Computed values

Within r2SCAN+rVV10, InMe3 adsorbed on a free monolayer of h-BN (coverage 0.74 per nm², intact) is found to have a nearest nonbonded approach of adsorbate In to surface N of 2.93 Å.